Crystal, Case, Method, Remark, ΔG_RC relative to isolated reactants (T = 25 °C) [kJ/mol], "Relative Gibbs energy of the intermediate adduct (25 °C, separated reactants taken as zero) [kJ/mol]", Gibbs free energy of TS2 (Si–O bond cleavage with H transfer) relative to the separated reactants at 25 °C [kJ/mol], ΔG_PC relative to isolated reactants (T = 25 °C) [kJ/mol]
the aqueous cleavage of the Si-O bond of Si(CH2Cl)(OH)2-OSiH3 (a cluster model of a low-k film or a silane's monolayer) by acid hydrolysis with H3O⁺, "3 further explicit waters, etchant at 1 mol/L, associative path", PBE0-D3(BJ)/SMD//B3LYP-D4, "this method missed its lab check; probably too high, as the hydronium must stay beside the bond", 30.2, 90.7, 92.5, 48.5